Mg2NiZnSn2 (R3m); PBEsol; V/N 19.8 Å³/atom
Co$_{3}$Cu$_{2}$ (Immm, orthorhombic), (001) facet, 12.6 Å thick layer; PBE; mean nearest-neighbour (NN) spacing 2.451 Å; geometric slab thickness excluding atomic radii 11.29 Å; minimum nearest-neighbour distance 2.391 Å
ZrTa5C6 (P-3m1); r2SCAN; DOS near E$_{F}$ (about ±0.4 eV) 0.283 states/eV per atom
Mg$_{3}$Cd$_{2}$Be$_{3}$S$_{8}$ (Cmm2, orthorhombic); PBEsol; calculated band gap 2.79 eV
L10 NiZn, (110) facet, 7.7 Å thick layer; PBE; electron work function 4.49 eV
Al$_{5}$InP$_{2}$As$_{3}$Sb (Cm, monoclinic); r2SCAN (remark: doubtful); hole effective mass (harmonic mean over directions) 0.266 m0
ZnCdSn2As2P2 (P1); PBEsol; ΔH$_{f}$ -0.12 eV/atom
PtS$_{2}$ (platinum disulphide), Al at the Pt position in a sheet, 25% Al doping; WC (remark: doubtful: the moment doesn't fit the electron count, so bands are partly filled on this k-mesh); total spin moment per cell 0.564 μB; maximum site-projected spin moment 0.049 μB
SiGe (Ama2), (010) surface, 11.1 Å film, hydrogen-capped; PBEsol; valence band maximum below the vacuum level 4.72 eV
Ge2Si3C5 (P3m1), neutral C-on-Ge antisite (site 1 of 2), 40-atom cell, from the pure elements; PBE; defect formation enthalpy ΔH$_{f}$ 2.37 eV
Ga4SbAs3 (P-43m); GFN1-xTB (tight binding); B$_{0}$ 57 GPa
NbGaC2 (P-3m1), (11-20) surface, 3.5 Å film; PBE (remark: doubtful: it includes the strain energy of another functional's geometry); specific surface energy 1.74 J m-2
ZrTiN2 (Cmmm); rSCAN; DOS near E$_{F}$ (about ±0.4 eV) 0.384 states/eV per atom
MoNiSi (F$\bar{4}$3m, cubic), (110) facet, 9.9 Å thick layer; r2SCAN; net magnetic moment μ 0.38 μB per atom
rocksalt hafnium(III) nitride (Fm$\bar{3}$m, cubic), neutral interstitial N, 32-atom supercell, N-rich conditions; r2SCAN (remark: doubtful: it includes the strain energy of another functional's geometry); defect formation enthalpy ΔH$_{f}$ 1.94 eV
Ga2Al3Sb5 (R3m), neutral O interstitial, 30-atom cell, from the pure elements; SevenNet-0 (machine-learned potential); defect formation enthalpy ΔH$_{f}$ -2.81 eV
BiSbSTe$_{2}$ (R3m, rhombohedral), Cd at the Sb position, 1 in every 7 substituted; LDA (remark: doubtful: it includes the strain energy of another functional's geometry); substitution energy E$_{sub}$ 0.17 eV
beta-elemental tin (I4$_{1}$/amd, tetragonal), (100) facet, 14.8 Å thick layer; PBE; mean nearest-neighbour (NN) spacing 3.022 Å; geometric slab thickness excluding atomic radii 11.84 Å; minimum nearest-neighbour distance 3.020 Å
ilmenite-type LiNbO3 (R-3); GLLB-SC; hole effective mass (harmonic mean over directions) 2.083 m0
CuSe (cupric selenide), (110) film, ≈8-Å-thick layer; PBEsol; lattice parameter a 3.819 Å; b-axis length 5.400 Å; mean nearest-neighbour (NN) spacing 2.288 Å; thickness t measured between outermost atomic centres 6.126 Å
C40 CrSi2 (P6222), (0001) surface, 8.5 Å film; PBE (remark: doubtful); calculated band gap 0.00 eV; vs experiment: bulk CrSi2 (C40, P6222): band gap 0.35 eV (single crystal)
B2 caesium iodide, (110) facet, 6.6 Å thick layer; r2SCAN; CBM depth below vacuum 1.11 eV; vs experiment: CsI (Pm-3m): electron affinity 0.1 eV
Si$_{5}$C$_{3}$Ge$_{2}$ (C2, monoclinic), (100) facet, 7.6 Å thick layer; r2SCAN; CBM depth below vacuum 4.34 eV
YMnSi (P4/nmm, tetragonal); r2SCAN; DOS near E$_{F}$ (about ±0.2 eV) 0.484 states/eV per atom; spin polarization near E$_{F}$ -59.97 %; maximum site-projected spin moment 2.331 μB